According to r²SCAN, BaAu6In4 (P-6) has a bulk modulus B0 of 76 GPa.

At the r²SCAN level, intermetallic Cr₅Fe (Cmmm, No. 65) shows a bulk modulus B0 of 118 GPa.

According to r²SCAN, the magnesium gallium sulfide MgGa₄S₇ (Pmn2₁, No. 31) has a bulk modulus B0 of 29 GPa.

According to r²SCAN, HfTi5N6 (C2/m) has a bulk modulus B0 of 287 GPa.

According to r²SCAN, Y2Pd3Au2 (C2/m) has a bulk modulus B0 of 116 GPa.

According to r²SCAN, intermetallic Hf₄MnIn₃ (P4/mmm, No. 123) has a bulk modulus B0 of 104 GPa.

According to r²SCAN, intermetallic BaRhGa₂ (Cmcm, No. 63) has a bulk modulus B0 of 61 GPa.

At the r²SCAN level, CuAsSe (Pbcn, No. 60) shows a bulk modulus B0 of 68 GPa.

At the r²SCAN level, the barium manganese bismuth oxide Ba₂Mn₃Bi₂O₂ (I4/mmm, No. 139) shows a bulk modulus B0 of 53 GPa.

According to r²SCAN, Ca2Cu2SbAs (P-6m2) has a bulk modulus B0 of 63 GPa.

At the r2SCAN+rVV10 level, Sc₃Te₂Se₂ (C2/m, No. 12) shows a bulk modulus B0 of 57 GPa.

According to r²SCAN, the yttrium palladium silicide YPd₇Si₂ (I4/mmm, No. 139) has a bulk modulus B0 of 158 GPa.

At the r²SCAN level, NbVMn (Imma) shows a bulk modulus B0 of 163 GPa.

At the r²SCAN level, intermetallic Zr₅Co₄Zn (P4/mmm, No. 123) shows a bulk modulus B0 of 128 GPa.

At the r²SCAN level, NaNO (P2₁/c, No. 14) shows a bulk modulus B0 of 45 GPa.

At the r²SCAN level, intermetallic Sc₅CoAl₄ (P4/mmm, No. 123) shows a bulk modulus B0 of 84 GPa.

According to r²SCAN, intermetallic Zr₃Ni₂AuZn₃ (P6̄2m, No. 189) has a bulk modulus B0 of 142 GPa.

According to r²SCAN, ScHf3Fe4 (R-3m) has a bulk modulus B0 of 171 GPa.

At the r2SCAN+rVV10 level, cubic antiperovskite K₃OI shows a bulk modulus B0 of 24 GPa.

At the r²SCAN level, the europium magnesium fluoride EuMgF₄ (Cmcm, No. 63) shows a bulk modulus B0 of 56 GPa.

According to r²SCAN, intermetallic Sr₂PtCu₃ (Pmm2, No. 25) has a bulk modulus B0 of 60 GPa.

According to r²SCAN, intermetallic MgZr₃Al (Cmcm, No. 63) has a bulk modulus B0 of 84 GPa.

According to r²SCAN, the strontium hafnium nitride Sr₄HfN₄ (P1̄, No. 2) has a bulk modulus B0 of 76 GPa.

According to r²SCAN, CaBi2O4 (Imma) has a bulk modulus B0 of 110 GPa.

At the r2SCAN+rVV10 level, the hafnium vanadium selenide HfV₂Se₆ (C2/m, No. 12) shows a bulk modulus B0 of 36 GPa.

At the r²SCAN level, the barium strontium vanadium oxide Ba₂SrV₂O₈ (R3̄m, No. 166) shows a bulk modulus B0 of 82 GPa.

At the r²SCAN level, intermetallic YRh₄GaSn₂ (R3̄m, No. 166) shows a bulk modulus B0 of 132 GPa.

According to r²SCAN, La₂PN (P2/c, No. 13) has a bulk modulus B0 of 55 GPa.

At the r²SCAN level, intermetallic V₅Mn₄Co (P4/mmm, No. 123) shows a bulk modulus B0 of 107 GPa.

According to r2SCAN+U, the bismuth cobalt oxide Bi₃CoO₇ (Ama2, No. 40) has a bulk modulus B0 of 124 GPa.

According to r2SCAN+rVV10, Li2BeI4 (I-42m) has a bulk modulus B0 of 14 GPa.

According to r2SCAN+rVV10, Ba₂Bi₂O₂Se₃ (C2/m, No. 12) has a bulk modulus B0 of 44 GPa.